DFT results

DFT-PBE run on Ag8Ga3Li4Zn (Pm-3m) (remark: doubtful: it includes the strain energy of another functional's geometry) finished: formation energy referenced to the Fm-3m phases of LiAg2Ga and LiAg2Zn = -1.329 meV per atom
DFT-PBE run on Ag4GaLi2Zn (P4/mmm) (remark: doubtful: it includes the strain energy of another functional's geometry) finished: formation energy referenced to the Fm-3m phases of LiAg2Ga and LiAg2Zn = -2.643 meV per atom